Calculated properties

crystal	space group	case	theory	remark	result
ZnWO3F2	Cmcm	V on Zn's site, in the growth that favours it most	r2SCAN with HSE06 band edges	further charges may be stable	formation energy with Fermi level at valence band top (charge +3) -8.12 eV; formation energy with Fermi level at valence band top (charge +2) -6.34 eV; formation energy with Fermi level at valence band top (charge +1) -3.60 eV; formation energy with Fermi level at valence band top (charge 0) 0.31 eV
perovskite strontium hafnium sulfide	-	La at the Sr position (La_{Sr}), in the growth that favours it most	r2SCAN with HSE06 band edges	-	formation energy with Fermi level in mid gap -1.07 eV
Cu2ZnSi0.625Sn0.375S4	Pmn21	random alloy	r2SCAN meta-GGA	-	volume 18.6 Å³/atom
HgIn4As4Se	R3m, No. 160	La at the Hg position (La_{Hg}), in the growth that favours it most	r2SCAN+rVV10 with HSE06 band edges	-	formation energy with Fermi level in mid gap 1.35 eV
4H-carborundum	P6_3mc, No. 186	P–O defect pair (P_{C}–O_{i})	r2SCAN meta-GGA	P_C–O_i(+1) is lower with its parts further apart; at or just beyond a band edge in HSE06	transition level above valence band (+3/+1) -0.43 eV
α-pentatantalum trisilicide	-	(100) facet, outermost layer Ta, subsurface Si	r2SCAN meta-GGA	-	work function 4.50 eV
LaRuSi2	P21/m	(001) surface, ending in Si over La	r2SCAN meta-GGA	-	surface energy 1.30 J/m2
LaZn2InAl	I-4m2, No. 119	(001) facet, outermost layer half a plane of La, subsurface Zn	r2SCAN meta-GGA	-	tensile surface stress averaged over directions 0.4 N/m